Q: What does PBE0-D3(BJ)//ωB97X-D3(BJ) give for the gas-phase dissociation Mo(C2Me2)(CO)4 → Mo(CO)4 + MeC≡CMe (C2Me2: 2-butyne) (remark: not checked against measurements)?
A: The bond dissociation energy at 0 K is 1.81 eV.

Q: What does CCSD(T)//ωB97X-D3(BJ) give for cleavage of the In(NH₂)₂–Cl bond in gas-phase InCl(NH₂)₂ (remark: not checked against measurements)?
A: The bond dissociation energy at 0 K is 4.06 eV.

Task: estimate the CCSD(T)//ωB97X-D3(BJ) result for the gas-phase dissociation AlMe2(NEtMe) → AlMe(NEtMe) + CH3 (remark: not checked against measurements).
Answer: bond dissociation energy at 0 K 3.57 eV

Q: What does ωB97M-V//ωB97X-D3(BJ) give for the unimolecular gas-phase decomposition of Sc(OH) to Sc + OH (remark: not checked against measurements; spin-contaminated)?
A: The bond dissociation energy at 0 K is 4.83 eV.

Q: What does ωB97M-V//ωB97X-D3(BJ) give for the gas-phase dissociation tBuSH → CH3C(CH2)(CH3)SH + H (parent molecule: tert-butanethiol) (remark: not checked against measurements)?
A: The bond dissociation energy at 0 K is 4.27 eV.

Task: estimate the r2SCAN-D4//ωB97X-D3(BJ) result for the gas-phase dissociation COCl2 → ClCO + Cl (remark: not checked against measurements).
Answer: bond dissociation energy at 0 K 3.27 eV

Q: What does B2GP-PLYP-D3(BJ)//ωB97X-D3(BJ) give for the gas-phase dissociation ZnEt(NEt2) → ZnEt + NEt2 (remark: not checked against measurements)?
A: The bond dissociation energy at 0 K is 3.04 eV.

Task: estimate the PBE0-D3(BJ)//ωB97X-D3(BJ) result for cleavage of the Rh(PF₃)₃–H bond in gas-phase RhH(PF₃)₃ (remark: not checked against measurements).
Answer: bond dissociation energy at 0 K 3.06 eV

Q: What does B2GP-PLYP-D3(BJ)//ωB97X-D3(BJ) give for the gas-phase dissociation SeH(NHMe) → SeH + NHMe (remark: not checked against measurements)?
A: The bond dissociation energy at 0 K is 2.15 eV.

Q: What does ωB97M-V//ωB97X-D3(BJ) give for cleavage of the MoBr(CO)–Br bond in gas-phase MoBr₂(CO) (remark: not checked against measurements)?
A: The bond dissociation energy at 0 K is 2.95 eV.

Task: estimate the CCSD(T)//ωB97X-D3(BJ) result for the gas-phase dissociation TeMe → Te + CH3 (remark: not checked against measurements).
Answer: bond dissociation energy at 0 K 2.19 eV

Task: estimate the B2GP-PLYP-D3(BJ)//ωB97X-D3(BJ) result for the gas-phase dissociation InMe2(NEt2) → InMe2 + NEt2 (remark: not checked against measurements).
Answer: bond dissociation energy at 0 K 2.71 eV